Simulation summary

When an ordered monolayer of the thiol C6H6S (R-SH → RS* + ½ H2, R = phenyl) on pristine Cu(111) (areal density 5.21 nm⁻², 2-molecule supercell) is calculated with BEEF-vdW on rev-vdW-DF2 geometries (remark: not checked against measurements), the work function of the uncoated surface is 4.99 eV.